Calculated properties

r2SCAN+SOC gives orthorhombic Ag2SiS3 (Cmc2_1, #36) a valence spin splitting of 6 meV, a valence spin splitting coefficient α of 0.05 eV Å and a conduction spin splitting of 0.00 meV. r2SCAN+SOC predicts that trigonal Cs2SnAs2S6 (P-3m1, #164) has a valence spin splitting of 0.00 meV, a valence spin splitting coefficient α of 0.00 eV Å, a conduction spin splitting of 0.00 meV and a conduction spin splitting coefficient α of 0.00 eV Å.